Calculated properties

Within DFT-r2SCAN, the 12 Zn atoms in gallium zinc oxide (amorphous, 5 Ga per 1 Zn) (quenched sample no. 2, free of defects) (remark: not checked against measurements; a learned potential made the glass) is found to have an rms deviation of per-atom initial-state Zn 1s shifts from their mean of 0.24 eV, an initial-state min(E_B) − ⟨E_B⟩ for Zn 1s of -0.45 eV and a max. initial-state Zn 1s BE shift (vs. the mean of these Zn atoms) of 0.39 eV. Within DFT-r2SCAN, the 36 Zn atoms in amorphous InGaZnO_x (In/Ga/Zn molar ratio 2/1/3) (quenched sample no. 1, free of defects) (remark: not checked against measurements; a learned potential made the glass) is found to have an rms deviation of per-atom initial-state Zn 1s shifts from their mean of 0.38 eV, an initial-state min(E_B) − ⟨E_B⟩ for Zn 1s of -0.83 eV and a max. initial-state Zn 1s BE shift (vs. the mean of these Zn atoms) of 1.25 eV. Within DFT-r2SCAN, the 48 Zn atoms in amorphous Ga-Zn oxide (Ga:Zn = 1:2) (defect-free, quenched sample 1) (remark: not checked against measurements; a learned potential made the glass) is found to have an rms deviation of per-atom initial-state Zn 1s shifts from their mean of 0.29 eV, an initial-state min(E_B) − ⟨E_B⟩ for Zn 1s of -0.78 eV and a max. initial-state Zn 1s BE shift (vs. the mean of these Zn atoms) of 0.70 eV. Within DFT-r2SCAN, the 36 Zn atoms in amorphous InGaZnO_x (In/Ga/Zn molar ratio 1/1/2) (quenched sample no. 6, free of defects) (remark: not checked against measurements; a learned potential made the glass) is found to have an rms deviation of per-atom initial-state Zn 1s shifts from their mean of 0.34 eV, an initial-state min(E_B) − ⟨E_B⟩ for Zn 1s of -0.73 eV and a max. initial-state Zn 1s BE shift (vs. the mean of these Zn atoms) of 0.87 eV. Within DFT-r2SCAN, the 24 Zn atoms in InGaZnO4 with an amorphous structure (quenched sample no. 1, free of defects) (remark: not checked against measurements; a learned potential made the glass) is found to have an rms deviation of per-atom initial-state Zn 1s shifts from their mean of 0.32 eV, an initial-state min(E_B) − ⟨E_B⟩ for Zn 1s of -0.50 eV and a max. initial-state Zn 1s BE shift (vs. the mean of these Zn atoms) of 0.81 eV.